DFT results

r²SCAN+D3(BJ) predicts that C7H3F2N [#11] (at 2 GPa) has an electron effective mass m* of 2.09 m0. HSE06 gives Sc2Rh4Au2B [#139] a calculated bandgap energy of 0.00 eV. rev-vdW-DF2 predicts that PtPdSe3S [P1] (remark: doubtful: it relaxed to a cell whose proportions differ from the given one's by over 8%) has a V/N of 21.7 A^3/atom. r²SCAN predicts that Sn2InTe4 [#10] has an E_form of -0.24 eV/atom. PBEsol+SOC gives Pd6CuAu [#10] (on the lattice of Ni6CuAu) a mean density of states in a window of roughly ±0.2 eV centred on E_F of 1.100 states/eV per atom. SCAN+rVV10 predicts that Mg4HgPbSe4Te2 [#8] (+3% biaxial strain in the (010) plane) has an electron effective mass m* of 0.26 m0. rev-vdW-DF2 gives Ti3C2As [#194] a mean density of states in a window of roughly ±0.4 eV centred on E_F of 0.443 states/eV per atom. GGA-PBEsol gives NiIr2Si2 [#164] (on the lattice of RuIr2Si2) a mean density of states in a window of roughly ±0.2 eV centred on E_F of 0.567 states/eV per atom.